r2SCAN+rVV10 shifted to the HSE06 gap predicts that Na3Ag3Sb2 in R-3m has a calculated excess of the optical onset over the energy gap of 0.32 eV, a direct optical absorption onset E_onset at 10 μm⁻¹ of 1.36 eV, a 589 nm absorption coefficient due to k-conserving transitions of 52 per μm and an ideal PCE at 0.5 μm absorber thickness (direct transitions only) of 17.0 %.
r2SCAN gives CaMgPtSn in Amm2 a C11 of 97.6 GPa, a C12 of 58.1 GPa, a C13 of 46.2 GPa, a C22 of 135 GPa, a C23 of 35.9 GPa and a C33 of 99.2 GPa.
r2SCAN gives Co2Rh5Ir3 in C2/m an average QTAIM charge of Co of 0.47 e, an average QTAIM charge of Rh of -0.07 e and an average QTAIM charge of Ir of -0.20 e.
HSE06 gives Er7IrI12 in R-3 (remark: 4f levels left out) a calculated smallest direct band-gap energy E_g,dir of 0.76 eV, a calculated E_g^SOC of 0.63 eV and a calculated smallest same-k valence-to-conduction gap with SOC of 0.71 eV.